First-principles data

1. Al(CH3)2Cl adsorbed on Al-terminated RuAl(100) precovered with 6.5 CH3 per nm², 1.07 nm² cell: optB88-vdW//rev-vdW-DF2 (remark: the same calculation in rev-vdW-DF2 missed its lab check on clean surfaces; an adsorbed state may be short-lived) adsorption energy E$_{ads}$ (negative = bound) -0.62 eV
2. clean (111) surface of aluminum, N atom (bonded to 2 C and Hf, and to Al of the surface) of intact adsorbed HfCp(NMe2)3, surface coverage 0.91 nm⁻²: PBEsol ΔSCF on r2SCAN+rVV10 geometries (remark: its lab check passed, but had no case like this; the hole is probably overscreened in this small cell) BE(N 1s) relative to the Fermi edge with single-line experimental calibration 399.47 eV
3. Ga at the Si site near the Si$_{3}$N$_{4}$-on-Al$_{0.25}$Ga$_{0.75}$N polar-face interfaces, within amorphous Si$_{3}$N$_{4}$, 4.0 Å from interface 1 (Al$_{0.25}$Ga$_{0.75}$N (0001), metal face, against Si$_{3}$N$_{4}$), 4 N neighbours at the site: HSE06 (remark: one site in one model) net spin polarization N↑ − N↓ in charge state 0 1 μ_B, shortest bond length of the Ga atom, to N, charge state 0 1.810 Å, IAO charge of the Ga atom, charge state 0 0.89 e, highest Hirshfeld atomic spin density, on N, q = 0 0.55 μ_B
4. diamond cubic silicon, substitutional arsenic atom neighboring a substitutional selenium atom (AsSi–SeSi), charge 0, spin 1/2, about C3v symmetry, nucleus: Si with 4 Si at 2.36 Å, 5.81 Å from the atom with the most spin, mean of 6 alike: DD-PBE0 on HSE06 geometries (remark: probably depends on the cell's size) net unpaired spin inside the atomic Voronoi polyhedron 0.008 electrons